Compound, Space group, Method, Calculated least direct gap [eV]
NaCuS, "Cmcm, #63", HSE06, 3.31